electron-impact fragmentation of La(OH)₂ gas into the positive ion La(OH)⁺ and the negative ion OH⁻
functional: ωB97M-V//ωB97X-D3(BJ)
remark: not checked against measurements
thermochemical threshold energy at 0 K: 8.76 eV

an extra Cu atom in amorphous Na2Si2O5, charge 0, mean over cells
functional: r²SCAN+rVV10 on r²SCAN geometries
remark: not checked against measurements; a learned potential made the glass; a lower path may be missing; charge or spin leaves the guest in some cells
barrier to migrate 10 Å from its lowest site: 1.25 eV

gas-phase dissociation AlH3(NCMe) → AlH3 + MeCN, NCMe: acetonitrile
functional: CCSD(T)//ωB97X-D3(BJ)
remark: not checked against measurements
bond dissociation energy at 0 K: 0.86 eV

β-N₄Si₃ (P6₃/m, no. 176), nearest-neighbor C_Si–O_N pair, charge -2, spin 1/2, on the N site with 3 Si at a mean 1.74 Å, about C1 symmetry, nucleus: Si with 1 O at 1.64 Å, 3 N at 1.75 to 2.08 Å and 1 C at 1.95 Å, 1.95 Å from the atom with the most spin
functional: DD-PBE0 on HSE06 geometries
net spin on the atom (in its Voronoi cell): -0.004 electrons

4H-SiC (P63mc), Si on C's site next to a vacancy of C, 4H polytype, charge 0, C1 symmetry, atom: the defect's Si, with 4 Si as neighbours
functional: DFT-r2SCAN
single-atom (Einstein) wavenumber (stiffest axis, with all other atoms held): 511 cm-1
single-atom (Einstein) wavenumber (middle axis, with all other atoms held): 502 cm-1
single-atom (Einstein) wavenumber (softest axis, with all other atoms held): 449 cm-1

the gas-phase dissociation CuCp(CO) → Cu(CO) + Cp
functional: B2GP-PLYP-D3(BJ)//ωB97X-D3(BJ)
remark: not checked against measurements
bond dissociation energy at 0 K: 4.11 eV

clean Si(001)-2×1, with one P atom in the nearest like top site that isn't bonded to the site, reaction BH3(g) → BH2* + H* (dissociative adsorption) at the two atoms of one dimer (bare Si and bare Si), 2.36 nm² cell
functional: r²SCAN+rVV10
B-Si distance at the transition state (a bond that the reaction forms): 1.98 Å
H-Si distance at the transition state (a bond that the reaction forms): 1.53 Å
B-H distance at the transition state (a bond that the reaction breaks): 1.89 Å
lower bound on the transition state's imaginary frequency: 297 cm-1

(001)-oriented SrRuO₃/P4mm-BaTiO₃/SrRuO₃ heterostructure with RuO₂-terminated electrodes under short-circuit boundary conditions, 17 cation planes thick, ending in BaO, cubic perovskite SrRuO3 strained to fit the film, abrupt single-domain model, with Pb in place of all the outermost cations at its top interface, at the top electrode
functional: spin-polarized r²SCAN+rVV10 on geometries relaxed without spin
remark: the same calculation in r2SCAN+rVV10 missed its lab check; sensitive to spin; a band edge is near the Fermi level in r2SCAN+rVV10, so carriers may spill into the film; includes any change in the interface's bonding
change in the electron barrier on polarization switching (pointing away from the electrode minus toward it): 0.57 eV

gas-phase dissociative electron attachment e⁻ + GeH3(SMe) → GeH3⁻ + SMe
functional: B2GP-PLYP-D3(BJ)//ωB97X-D3(BJ)
remark: not checked against measurements
thermochemical threshold energy at 0 K: 1.62 eV

CsCl-type RhAl(110) with one adsorbed Ta atom per cell, 100 Å² surface cell
functional: DFT-r2SCAN
remark: not checked against measurements; a wider cell would probably scatter more
fraction of reflected electrons that keep their in-plane wavevector: 0.78
fraction of electrons reflected into another band: 0.13

Si₀.₅Ge₀.₅(100)-(2×1):H with one H per dimer atom, C atom (in C2H5; bonded to 3 H and C) of reacted AlEt3 (split into C4H10Al (on Ge) and C2H5 (on Si)), coverage 0.82 per nm²
functional: PBEsol ΔSCF on r²SCAN+rVV10 geometries
remark: its lab check passed, but had no case like this; one random arrangement of the alloy; other products may be lower
core-level C 1s binding energy (from the vacuum level of the adsorbate-free surface, calibrated to one measured line): 289.91 eV

reaction Cu(dmap)2* → Cu(CH3N(CH3)CH2C(CH3)O)(dmap)* + H* on Al-terminated θ-CuAl2(001) precovered with 3.8 CH3 per nm², 1.83 nm² cell, dmap: 1-dimethylamino-2-propoxide
functional: harmonic transition-state theory on optB88-vdW//rev-vdW-DF2
remark: the same calculation in rev-vdW-DF2 missed its lab check on clean surfaces' barriers; the surface itself rearranges; the layer rearranges into a higher form than its reference, and a lower one may exist; the barrier may be too high, as the path starts above the reactants' lowest state; the search may have missed a lower arrangement of the layer; may be too fast, as any rise to the separated fragments isn't counted
log10 of the forward rate constant in s⁻¹ (200 °C): -1.8
log10 of the forward rate constant in s⁻¹ (300 °C): 1.0
log10 of the forward rate constant in s⁻¹ (400 °C): 2.9